| compound | symmetry | case | measured | functional | computed lowest direct bandgap [eV] |
|---|---|---|---|---|---|
| InCuSe2 | R-3m | on the lattice of YCuSe2 | unstrained InCuSe2 (chalcopyrite, I-42d): band gap 0.99 eV | HSE06 | 0.978 |